Computed values

Calculations on CO₂ (Fddd) with PBEsol yield a directionally averaged hole effective mass (harmonic mean) of 1.206 mₑ. Calculations on MgPbHfTiO6 (F-43m) with PBEsol+U (remark: doubtful) yield a directionally averaged hole effective mass (harmonic mean) of 1.596 mₑ. Calculations on MgBaC₂O₆ (R3̄c) (at 16 GPa) with PBEsol yield a directionally averaged hole effective mass (harmonic mean) of 1.860 mₑ. Calculations on ordered W₀.₅Mo₀.₅S₂ (P6̄m2) (-1.2% biaxial strain in the (0001) plane) with r²SCAN yield a directionally averaged hole effective mass (harmonic mean) of 0.699 mₑ. Calculations on ordered Na₀.₄Li₀.₆F (I4/mmm) (+3% biaxial strain in the (001) plane) with PBEsol (remark: doubtful) yield a directionally averaged hole effective mass (harmonic mean) of 3.419 mₑ. Calculations on Cd4HfSnO8 (P2/m) with SCAN (remark: doubtful) yield a directionally averaged hole effective mass (harmonic mean) of 1.486 mₑ. With PBE, we obtain for ordered CsGeCl₁.₅Br₁.₅ (P4̄m2) a directionally averaged hole effective mass (harmonic mean) of 0.097 mₑ. Calculations on La2YAlO6 (P4/mmm) with r²SCAN (remark: doubtful) yield a directionally averaged hole effective mass (harmonic mean) of 0.690 mₑ. Calculations on Li4BaN2 (I41/amd) (+1% biaxial strain in the (110) plane, other dimensions held) with PBEsol (remark: doubtful) yield a directionally averaged hole effective mass (harmonic mean) of 2.064 mₑ. With PBEsol, we obtain for Cs2AgInCl6 (Fm-3m) (on the lattice of Cs2AgInBr6) (remark: doubtful) a directionally averaged hole effective mass (harmonic mean) of 0.762 mₑ. Calculations on Ta₃N₅ (Cmcm) (-3.6% biaxial strain in the (001) plane, other dimensions held) with PBE yield a directionally averaged hole effective mass (harmonic mean) of 0.511 mₑ, an elastic strain energy of 70.00 meV atom⁻¹ and an avg. in-plane stress (+ = tension) of -25.60 GPa. Calculations on Al₂YLaO₆ (P4/mmm) with r²SCAN (remark: doubtful) yield a directionally averaged hole effective mass (harmonic mean) of 0.863 mₑ. With PBE+D3(BJ), we obtain for AlLiBr₄ (Cmmm) a directionally averaged hole effective mass (harmonic mean) of 1.076 mₑ. With LDA, we obtain for Al₃Ga₄As₇ (Cm) (-2.4% biaxial strain in the (100) plane) a directionally averaged hole effective mass (harmonic mean) of 0.169 mₑ, an elastic strain energy of 13.34 meV atom⁻¹ and an avg. in-plane stress (+ = tension) of -4.099 GPa. With PBEsol, we obtain for VTaK₂O₆ (Amm2) (remark: doubtful) a directionally averaged hole effective mass (harmonic mean) of 1.579 mₑ. With r2SCAN+D3(BJ), we obtain for ordered Hf₀.₂₅Zr₀.₇₅O₂ (P4̄2m) (-3% biaxial strain in the (110) plane) (remark: doubtful) a directionally averaged hole effective mass (harmonic mean) of 1.452 mₑ. Calculations on MgGe₃O₇ (C2) with PBEsol (remark: doubtful) yield a directionally averaged hole effective mass (harmonic mean) of 5.286 mₑ. With PBE, we obtain for AlScBi₂O₆ (P6̄m2) a directionally averaged hole effective mass (harmonic mean) of 1.390 mₑ. With r²SCAN, we obtain for SnWO5 (I4mm) (at 12 GPa) (remark: doubtful) a directionally averaged hole effective mass (harmonic mean) of 1.470 mₑ. Calculations on Mg4SnSiO8 (F-43m) (-2.4% biaxial strain in the (001) plane) with vdW-DF-C09 (remark: doubtful) yield a directionally averaged hole effective mass (harmonic mean) of 2.977 mₑ. With PBE, we obtain for AlIn₂P₂As (Imm2) (-3% uniaxial strain along [010]) a directionally averaged hole effective mass (harmonic mean) of 0.193 mₑ, an elastic strain energy of 6.890 meV atom⁻¹ and an applied uniaxial stress (σ > 0 for tension) of -2.914 GPa. With LDA, we obtain for theta-Al2O3 (C2/m) a directionally averaged hole effective mass (harmonic mean) of 3.485 mₑ. With PBE, we obtain for ordered Na₀.₂₅Li₁.₇₅O (Cm) (+0.5% biaxial strain in the (010) plane) (remark: doubtful) a directionally averaged hole effective mass (harmonic mean) of 2.442 mₑ. With r²SCAN, we obtain for monoclinic WO₃ (P2₁/c) (+3.6% shear strain between [010] and [100]) (remark: doubtful: the cells may differ in a second way, such as a distortion that only some of them made, so their differences needn't come from the stated change) a directionally averaged hole effective mass (harmonic mean) of 1.815 mₑ. Calculations on MgScGaO4 (R3m) (+1.5% uniaxial strain along [0001]) with LDA (remark: doubtful) yield a directionally averaged hole effective mass (harmonic mean) of 1.454 mₑ. Calculations on ordered Ba₀.₅Sr₀.₅TiO₃ (P4/mmm) with LDA (remark: doubtful) yield a directionally averaged hole effective mass (harmonic mean) of 1.111 mₑ. With LDA, we obtain for MoSnO₅ (P2₁/m) (remark: doubtful) a directionally averaged hole effective mass (harmonic mean) of 3.155 mₑ. With LDA, we obtain for SnHfGe₂O₈ (Cmm2) (-1.2% biaxial strain in the (010) plane) a directionally averaged hole effective mass (harmonic mean) of 1.653 mₑ. Calculations on Al₅InP₃As₃ (Cm) with PBE yield a directionally averaged hole effective mass (harmonic mean) of 0.260 mₑ. Calculations on Mg₂PBr (R3m) (-3% biaxial strain in the (11-20) plane) with GLLB-SC (remark: doubtful) yield a directionally averaged hole effective mass (harmonic mean) of 0.554 mₑ. Calculations on Ti₂LaKO₆ (P4/mmm) (-1.6% biaxial strain in the (001) plane) with AM05 (remark: doubtful) yield a directionally averaged hole effective mass (harmonic mean) of 1.157 mₑ. With LDA, we obtain for GaScBa₂O₄F₂ (I4/mmm) (-1% biaxial strain in the (110) plane) (remark: doubtful) a directionally averaged hole effective mass (harmonic mean) of 1.081 mₑ.